Simulation summary

We ran AFQMC on cohesion (against r2SCAN) on BeB2C2 (Pmmn, orthorhombic) and found that its auxiliary-field quantum Monte Carlo correction to the cohesive energy is -0.15 eV/atom.

We ran AFQMC on cohesion (against r2SCAN) on zinc-blende MgS and found that its auxiliary-field quantum Monte Carlo correction to the cohesive energy is 0.00 eV/atom.

We ran AFQMC on cohesion (against r2SCAN) on orthorhombic MgGeN2 and found that its auxiliary-field quantum Monte Carlo correction to the cohesive energy is 0.05 eV/atom.

We ran AFQMC on cohesion (against r2SCAN) on SrCa4O5 (C2/m, monoclinic) and found that its auxiliary-field quantum Monte Carlo correction to the cohesive energy is -0.16 eV/atom.

We ran AFQMC on cohesion (against r2SCAN) on AgZn2GaSe4 (I-42m, tetragonal) and found that its auxiliary-field quantum Monte Carlo correction to the cohesive energy is 0.06 eV/atom.